PBEsol on r2SCAN geometries gives Ti on Hf's site (2.9 Å into the monoclinic HfO2(010) from the electrode's outer plane; nearest its centre are Ti at 0.0 Å, O at 1.9 Å and O at 1.9 Å) in a stack of monoclinic HfO₂(010) sandwiched between TiN(001) electrodes with an excess of 7.5 O atoms/nm² (remark: atoms' shifts narrowly missed their lab check; one small model of the interface) an initial-state Ti 2p binding-energy shift caused by the defect (one atom 3.1 Å from the defect's centre) of -0.06 eV, an initial-state N 1s binding-energy shift caused by the defect (one atom 3.1 Å from the defect's centre) of -0.03 eV, an initial-state O 1s binding-energy shift caused by the defect (one atom 3.1 Å from the defect's centre) of -0.05 eV, an initial-state Ti 2p binding-energy shift caused by the defect (one atom 3.2 Å from the defect's centre, the lower in value of 2 sorts there) of -0.03 eV, an initial-state Ti 2p binding-energy shift caused by the defect (one atom 3.2 Å from the defect's centre, the higher in value of 2 sorts there) of 0.03 eV and an initial-state Hf 4f binding-energy shift caused by the defect (one atom 3.2 Å from the defect's centre) of -0.04 eV.

PBEsol on r2SCAN geometries gives O on N's site (in the electrode's outer plane; nearest its centre are O at 0.0 Å, Ti at 2.0 Å and Ti at 2.2 Å) in a stack of amorphous ZrO2 between TiN(001) electrodes with 5.2 more O per nm² (remark: atoms' shifts narrowly missed their lab check; one small model of the interface) an initial-state Ti 2p binding-energy shift caused by the defect (one atom 2.0 Å from the defect's centre) of 0.11 eV, an initial-state Ti 2p binding-energy shift caused by the defect (mean over 2 atoms 2.2 Å from the defect's centre, the lower in value of 2 sorts there) of 0.08 eV, an initial-state Ti 2p binding-energy shift caused by the defect (one atom 2.2 Å from the defect's centre, the higher in value of 2 sorts there) of 0.19 eV, an initial-state Ti 2p binding-energy shift caused by the defect (one atom 2.3 Å from the defect's centre) of 0.15 eV, an initial-state O 1s binding-energy shift caused by the defect (one atom 2.5 Å from the defect's centre) of 0.01 eV and an initial-state N 1s binding-energy shift caused by the defect (mean over 4 atoms 2.9 Å from the defect's centre) of 0.04 eV.